r²SCAN+U gives Li2CoTi3(PO4)6 [R3] a calculated electronic band gap of 0.00 eV.
DFT (r2SCAN) gives Rb2K12Se7 [P-6] a formation energy from the elements of -1.26 eV/atom.
DFT (r2SCAN) predicts that the (210) facet of Al8BiP7 [F-43m] (remark: may be polar) has a γ_surf of 1.17 J m-2.
DFT (r2SCAN) predicts that Sr4Pt3Ag [Pmm2] has a B_0 of 50 GPa.
Boltzmann equation in r²SCAN+U, with Bi's mass set to 54.5 predicts that Bi2NiO6 [P4_2/mnm] (temperature: 300, grain: 20, mass of: Bi, mass: 54.5) (remark: without scattering by spins) has a κ_ph along b (300 K, Peierls–Boltzmann equation, r²SCAN+U, mass substitution on one element) of 12.65 W/mK, a phonon thermal conductivity in the c direction at 300 K from the BTE with r2SCAN+U force constants and an artificial mass for one element of 15.49 W/mK and an average lattice thermal conductivity for a grain size of 20 nm at 300 K (BTE, r2SCAN+U, atomic mass of one element changed) of 5.94 W/mK.
DFT (r2SCAN) gives NaSc2S3 [C2/m] a density ρ of 3.09 g/cc, an energy relative to the most stable decomposition products of 16 meV atom⁻¹, a cohesive energy of the solid of 5.03 eV/atom and a density of states at the Fermi energy of 0.41 per eV per atom.
phonons alone in PBEsol, at 300 K gives MoP [P-6m2] an electronic mean free path ℓ at T = 300 K of 11.3 nm.
hybrid DFT (HSE06) predicts that LaRhI [P-3m1] has a calculated min. direct gap of 0.99 eV.
DFT (r2SCAN) predicts that the (110) facet of KBaBAs2O8 [Cc] (remark: may be polar) has a γ_surf of 0.65 J m-2.
DFT (r2SCAN) gives the (0001) facet of ZrFe3 [R-3m] a γ_surf of 2.33 J m-2.
DFT (r2SCAN) predicts that Y4Si3Se [I4/mmm] has a formation energy from the elements of -1.03 eV/atom.
linear response in r²SCAN gives Sc5SeS4 [R-3m] a λ of 0.84.